Simulation summary

Σ13 (320)[001] symmetric tilt grain boundary in fcc Cu, 50-site bicrystal, 3.6 Å wide at its narrowest, GBs every 13 Å, 450 eV basis cutoff, strained along the GB normal at 0 K with lateral lattice constants fixed, ε = 0 at the pristine bicrystal length, positive = tensile | RPBE (remark: not fully relaxed) | normal stress at 15% elongation: 7.6 GPa